When a F(As) center in zinc-blende gallium arsenide in F-43m, cubic is calculated with HSE06 (remark: a further charge may be stable), the upper limit of the stable charge-state range is 2 e and the q_min (lowest stable charge state) is 0.00 e.
We ran rev-vdW-DF2//r2SCAN+rVV10 on AlMe2Cl adsorbed on bare Ge(100), with buckled dimers (p(2×2)) (coverage 0.78 per nm², reacted: split into AlCH3Cl (on Ge) and CH3 (on Ge), 1 Al-C bond opened) (remark: the same calculation in r2SCAN+rVV10 missed its lab check; counts from the monomer, though the vapour can be largely dimers; other products may be lower) and found that its ΔE_ads, reactive, from the gas phase (exothermic < 0) is -1.53 eV.
We ran HSE06-D3(BJ)//r2SCAN+rVV10 on the reaction N-H* + Ru(EtCp)2 → N-Ru(EtCp)* + EtCpH (Ru(EtCp)2 = bis(ethylcyclopentadienyl)ruthenium) on amorphous Si3N4 with 4.3 NH2 and 4.3 NH per nm² (1.16 nm² cell) (remark: r2SCAN+rVV10 missed its lab check on barriers; a higher saddle may lie on the way; a lower path may exist; crowded by its periodic images; its edge-sharing tetrahedra may be unusually reactive; one patch of a glass that a learned potential made; the slab has a lower form) and found that its activation energy E_a referenced to the adsorbed state is 2.73 eV.
We ran PBE0-D3(BJ)//ωB97X-D3(BJ) on the gas-phase dissociative electron attachment e⁻ + Al(SiMe3)Cl → Al(SiMe3)⁻ + Cl (remark: not checked against measurements) and found that its thermodynamic threshold energy at 0 K is 3.48 eV.
When the reaction TiCpCl* → Ti(Cp)* + Cl* on Al-terminated γ-TiAl(110) is calculated with harmonic transition-state theory on rev-vdW-DF2 (remark: this method missed its lab check on barriers), the log10(k_1/s⁻¹), forward step, T = 200 °C is 8.3, the log10(k_1/s⁻¹), forward step, T = 300 °C is 9.1, the log10(k_1/s⁻¹), forward step, T = 400 °C is 9.7 and the log10(k_rev/s⁻¹) at 300 °C, per site at unit coverages is 10.6.
We ran a collision-limit estimate on r2SCAN-D4//PBE0-D3(BJ) on the gas-phase reaction AuMe3(CNMe) → AuMe3 + CNMe (CNMe: methyl isocyanide) (remark: not checked against measurements) and found that its log10 of an upper bound on the high-pressure rate constant in s⁻¹ at 200 °C is 1.4, its log10 of an upper bound on the high-pressure rate constant in s⁻¹ at 300 °C is 4.2 and its log10 of an upper bound on the high-pressure rate constant in s⁻¹ at 400 °C is 6.2.
We ran r2SCAN on an O atom (bonded to 2 In and 2 Zn; 2.93 Å from the defect) at interstitial H (charge -1; as H on metal; nearest metals Zn at 1.7 Å, In at 1.9 Å, Zn at 2.5 Å, In at 2.9 Å and Zn at 3.2 Å) in amorphous In-Ga-Zn oxide (In:Ga:Zn = 1:1:4) (remark: such values missed their lab check; a learned potential made the glass; usually not the lowest form at this charge; the sign means little, as η is near 1) and found that its NQCC C_Q for ¹⁷O is 3.39 MHz and its EFG asymmetry parameter η is 0.91.
When an adatom of S on the S face on free-standing monolayer MoSSe (Janus 2H) is calculated with HSE06 (remark: not checked against measurements), the binding energy of the free neutral atom to the sheet (positive if bound) is 1.68 eV.
We ran r2SCAN+rVV10 on the reaction [C3H7O]* + HfCl4 → Cl* + [C3H7O]HfCl3 at a full inhibitor layer of isopropanol (bound by iPrOH → C3H7O* + ½ H2; 3.8 per nm²) on bare Ru(0001) surface (lateral cell area: 1.57 nm²) (remark: not checked against measurements; the separated products may be too high) and found that its ΔE, separated reactants → separated products is -0.37 eV.
When P on Si's site next to interstitial H in HfSiO4 in I41/amd (charge -2, C1 symmetry, atom: the defect's P, with 3 O and 1 Si as neighbours) is calculated with r2SCAN (remark: the structure may be metastable in r2SCAN), the largest eigenvalue of the on-site force-constant matrix (all other atoms held fixed) is 60.2 eV/Å², the on-site IFC (intermediate axis, other atoms fixed) is 39.1 eV/Å² and the on-site IFC (softest axis, other atoms fixed) is 36.6 eV/Å².
We ran harmonic transition-state theory on optB88-vdW//rev-vdW-DF2 on the bond scission of adsorbed CH2C(O)CHC that gives CHC(O)CHC* and H* on molybdenum (110) (remark: the same calculation in rev-vdW-DF2 missed its lab check on barriers) and found that its log10(k_1/s⁻¹), forward step, T = 200 °C is 4.9, its log10(k_1/s⁻¹), forward step, T = 300 °C is 6.3, its log10(k_1/s⁻¹), forward step, T = 400 °C is 7.3 and its log10(k_rev/s⁻¹) at 300 °C, per site at unit coverages is 5.8.
We ran PBEsol (partly with r2SCAN force constants) + T-matrix and Boltzmann transport on a Pt(In) center in indium gallium zinc oxide in R3m, rhombohedral (modeled as ordered, q = +1 defects at 1E20/cm³, no phonon scattering by electrons or holes) (remark: the same calculation in r2SCAN missed its lab check on dopants that give free carriers; the defect's scattering is probably a little low; the real, disordered material conducts heat much less well) and found that its lattice thermal conductivity perpendicular to the c axis at 300 K is 23.1 W m⁻¹ K⁻¹ and its lattice thermal conductivity along the c axis at 300 K is 17.4 W m⁻¹ K⁻¹.
When an isolated pair of neutral Al and Sb atoms (lowest electronic state found) is calculated with scalar-relativistic r2SCAN, the energy of the highest occupied orbital at an internuclear distance of 1.2 Å is -6.98 eV, the energy of the highest occupied orbital at an internuclear distance of 1.3 Å is -6.78 eV, the energy of the highest occupied orbital at an internuclear distance of 1.4 Å is -6.56 eV, the energy of the highest occupied orbital at an internuclear distance of 1.5 Å is -6.33 eV, the energy of the highest occupied orbital at an internuclear distance of 1.6 Å is -6.11 eV and the energy of the highest occupied orbital at an internuclear distance of 1.8 Å is -5.70 eV.
When the reaction O-SiHCl2* + H2O → O-SiHCl(OH)* + HCl (co-reactant's ligand exchange; following O-H* + SiHCl3 → O-SiHCl2* + HCl; the grafted Si is bonded to one O of the surface) on amorphous SiO2 with 4.1 OH per nm² (1.45 nm² cell) is calculated with transition-state theory on HSE06-D3(BJ)//r2SCAN+rVV10 (remark: r2SCAN+rVV10 missed its lab check on barriers; one patch of a glass that a learned potential made), the log10 k (s⁻¹) for barrier crossing from the adsorbed state, 300 °C is 5.9 and the log10 k (s⁻¹) for barrier crossing from the adsorbed state, 400 °C is 6.7.
We ran PBEsol on rescaled r2SCAN geometries on a freestanding 1.11-nm-thick (0001)-oriented thin film of molybdenum phosphide in P-6m2, hexagonal (7 atomic layers thick, Mo-terminated top and bottom, top side covered with 5.5 ordered O adatoms per nm², current in the [11-20] direction at 300 K) (remark: not checked against measurements) and found that its G_ball/W is 7.67 G₀/nm, its ballistic conductance per unit cross-sectional area is 0.538 ×10¹⁵ S/m², its area-normalized ballistic conductance relative to bulk is 0.856, its ratio of electrical conductivity to that of the bulk for a common constant relaxation time is 0.373 and its ballistic conductance normalized to the clean-film value in the same crystallographic direction is 0.789.
We ran PBEsol on wurtzite GaN with 8.33% B on the cation sublattice ((0001) film, equibiaxial strain 0%, one SQS realization (Ga44B4N48), single polarization domain) (remark: the same calculation in r2SCAN+rVV10 missed its lab check) and found that its out-of-plane d33,f of a substrate-clamped film is 1.55 pm/V.
We ran optB88-vdW//r2SCAN+rVV10 on the reaction BuSH → C4H9S* + H* (by C-H scission; BuSH = butanethiol) on bare Ir(111) surface (lateral cell area: 1.02 nm²) (remark: not checked against measurements) and found that its reaction energy with the products still adsorbed and the surface annealed, referenced to the separated reactants is -1.60 eV.
When EtOH adsorbed on Si(100)-(2×1), with one OH and one H on each dimer, and every OH on the same side of the row (coverage 0.85 per nm², intact) is calculated with rev-vdW-DF2//r2SCAN+rVV10 (remark: not checked against measurements), the E_ads (negative for stable adsorption) is -0.79 eV.
We ran HSE06 on a-HfO2/a-In2O3 interface with a nearby oxygen vacancy (0.6 Å into the amorphous In2O3 from interface 1, total charge +1, reaction: H in the O vacancy → the vacancy + H on a nearby anion) (remark: one path at one site in one model; an end point may not be fully relaxed; the products have a lower arrangement; not checked against measurements) and found that its reverse reaction barrier is 1.30 eV and its energy of reaction (final minus initial state) is -0.13 eV.
When an H atom (neighbours Ga at 1.60 Å (which has 3 O), Ga at 2.05 Å (4 O); nearest O at 2.52 and 2.69 Å) at an O vacancy holding one H (charge 0; as H on metal; the missing O was bonded to 2 In and 2 Ga; nearest metals Ga at 1.9 Å, Ga at 2.1 Å, In at 2.2 Å, In at 2.6 Å and Ga at 3.4 Å) in amorphous oxide of In and Ga in the atomic ratio 2:1 is calculated with r2SCAN (remark: a learned potential made the glass; it may ionize in a larger cell; this form is never the stable one in HSE06), the spin-up minus spin-down s-electron count in the atomic PAW sphere is 0.009 electrons.
When polar orthorhombic (Pca21) ZrO2 with Ga on 6.25% of the cation sites and compensating vacancies on 1.56% of the O sites (biaxially strained (+2%) (111) film, one Zr30Ga2O63 special quasi-random supercell, monodomain state, direction 1 the long axis and direction 3 the polar axis, with P measured from fluorite) is calculated with r2SCAN+rVV10, the frozen-ion piezoelectric constant e33 is 0.55 C m⁻², the e33^int is -1.92 C m⁻² and the C33 (clamped-ion) is 418 GPa.
We ran TASK on r2SCAN geometries on InAs (F-43m) with S on 3.7% of the As sites (6.6×10²⁰ cm⁻³) (periodic array of neutral dopants, at the undoped r2SCAN+rVV10 lattice, no spin-orbit coupling) (remark: the same calculation in HSE06 missed its lab check; the sampled k-points may miss some valleys) and found that its optical band gap widening (undoped host, same electron concentration, jellium background) is 1.383 eV, its conductivity effective mass of the undoped host with an equal electron concentration in jellium is 0.263 m0 and its unscreened plasma energy E_p of the undoped host with an equal conduction-electron density on a uniform positive background is 1.86 eV.
We ran CCSD(T)//ωB97X-D3(BJ) on gaseous GeCl2 (name: germanium dichloride) (remark: not checked against measurements) and found that its adiabatic ionization potential is 10.16 eV, its vertical electron affinity is 1.19 eV, its adiabatic electron affinity (AEA) is 1.43 eV and its vertical detachment energy of the anion is 1.67 eV.
When a Ti atom (bonded to 4 N, and to 2 Ni of the surface) of intact adsorbed Ti(NMe2)4 on clean (110) surface of NiAl (θ = 1.08 nm⁻²) is calculated with r2SCAN+rVV10, the shortest Ti–N bond is 1.90 Å, the distance from Ti to its farthest bonded N neighbor is 2.21 Å, the d_min(Ti_ads–Ni_surf) is 3.12 Å, the distance from Ti to the farthest surface Ni atom bonded to it is 3.13 Å and the height z (z = 0 at the top heavy atom of the adsorbate-free surface) is 2.7 Å.